First-principles data

At the HSE06 on r2SCAN geometries level, Se-substituted AlN (P63mc, N-site dopant fraction 2.78%, dopant concentration 1.3×10²¹ cm⁻³) (neutral dopants repeated periodically, r2SCAN lattice constants of the undoped host, site symmetry m (C<sub>s</sub>), SOC neglected) (remark: not checked against measurements) shows a computed bandgap of the undoped material of 5.582 eV. At the r2SCAN level, boron at the gallium position paired with iron at the gallium position (B<sub>Ga</sub>–Fe<sub>Ga</sub>) in wurtzite GaN in P6<sub>3</sub>mc (N↑ − N↓ equivalent to 4 μB at q = +1 and 5 μB at q = 0) (remark: may be a broken-symmetry spin state; such values missed their lab check) shows an effective phonon energy ħΩ in charge state +1, along the +1/0 configuration coordinate of 31 meV, a relaxation energy in charge state 0, from the equilibrium geometry of charge state +1 of 1.08 eV, a S (q = 0, from the q = +1 geometry) of 18, an effective phonon energy ħΩ in charge state 0, along the +1/0 configuration coordinate of 58 meV and a PL FWHM (0 K, electron capture, initial charge +1) of 0.34 eV. According to HSE06, sulfur at the carbon position paired with the carbon vacancy (S<sub>C</sub>–V<sub>C</sub>) in 4H-SiC (4H polytype, charge +1, spin 1/2, on the hexagonal site of C and the quasi-cubic site of C, about Cs symmetry, nucleus: Si with 4 C at 1.88 to 1.91 Å, 3.1 Å from the atom with the most spin, mean of 2 alike) (remark: the isotropic part lacks core polarization) has a smallest-magnitude principal value of the ²⁹Si hyperfine tensor of -8.52 MHz, a middle principal silicon-29 HFC value by magnitude of -8.59 MHz and a largest-magnitude principal value of the ²⁹Si hyperfine tensor of -11.2 MHz. At the r2SCAN level, Nb in solid solution in Zr in P6<sub>3</sub>/mmc (remark: this method missed its lab check on differences between solutes) shows an activation energy for vacancy-mediated diffusion at equilibrium, referenced to the most stable site of 2.94 eV. At the rev-vdW-DF2 level, the dissociation of adsorbed CH<sub>3</sub>OH into adsorbed CH<sub>3</sub>O and H on F-precovered Rh(111) (11.9 F atoms per nm²) (lateral cell area: 1.01 nm²) (remark: this method missed its lab check on clean surfaces' barriers) shows a reaction barrier measured from the adsorbed reactant of 2.09 eV, an E<sub>a</sub>,rev (from separately adsorbed products) of 0.69 eV, a transition-state energy referenced to the vapor-phase reactant of 0.65 eV and a coverage-induced shift of the transition-state energy from its clean-surface value, both relative to the gas phase of 0.49 eV. According to r2SCAN, a Zn atom (bonded to 4 O; 3.23 Å from the defect) at interstitial H (charge +1; as a hydroxyl; nearest metals Zn at 2.5 Å, Zn at 2.5 Å, Zn at 2.6 Å, Zn at 2.8 Å and Zn at 2.9 Å) in amorphous Ga-Zn mixed oxide with a molar Ga-to-Zn ratio of 1:5 (remark: not checked against measurements; a learned potential made the glass; includes a lasting rearrangement of the glass; without the cell's charged background, about 0.2 eV higher per unit of positive charge; with the core hole its sign may differ) has an initial-state Zn 1s core-level binding energy shift relative to the Zn average in the defect-free film of 0.01 eV and a Zn 1s BE shift (initial state only, same atom, defective minus pristine) of -0.06 eV. At the RPBE ΔSCF on r2SCAN+rVV10 geometries level, a surface Ni atom (bonded to 9 Ni, and to N of the adsorbate; 0.1 Å above the adsorbate-free surface's top heavy atom; one of 3 alike) beside the adsorbed product of the step Ti(NMe2)4 → Ti(NMe2)3* + NMe2* on bare (111)-oriented nickel surface (adsorption density 1.20 nm⁻²) (remark: its lab check passed, but had no case like this; its calibration, in a metal, may not carry over; the product may have lower forms; about the mean of a spin-split line) shows a Ni 2p3/2 binding energy (referenced to the Fermi level, calibrated to one measured line) of 852.13 eV. According to PBEsol ΔSCF on HSE06 geometries, a Hf atom (bonded to 8 O at 2.03 to 2.80 Å; bonded to the added O; 2.1 Å into the amorphous HfO2 from the interface) at interstitial O (charge -2; 2.8 Å into the amorphous HfO2 from the interface) in a stack of amorphous HfO2 on amorphous SiO2 (remark: atoms' shifts narrowly missed their lab check; one small model of the interface; includes a wider rearrangement of the stack; atoms move off their sites; the frozen core made Hf's shifts 21% too large in test molecules) has a XPS binding-energy shift of Hf 4f from the same atom's defect-free value of -0.78 eV, an initial-state term of ΔE<sub>B</sub>(Hf 4f) relative to the same atom in the defect-free model of -0.83 eV and a screening part of the defect-induced Hf 4f core-level shift (same atom, with vs. without the defect) of 0.05 eV.